Computed values

At the r2SCAN+D4 level, ordered In0.2Ga0.8Sb [Imm2, #44] shows a median energy of optical transitions of 3.151 eV.